Simulation summary

We ran r2SCAN on one N atom captured by the Ru monovacancy in Ru-Al compound RuAl in Pm3̄m (N coordinated by 2 Al and 3 Ru) (remark: not checked against measurements) and found that its ZPE-uncorrected E_bind(N_i–vacancy) with attraction taken as positive is 0.34 eV and its ZPE-corrected binding energy of interstitial nitrogen to the vacancy (positive for attraction) is 0.34 eV.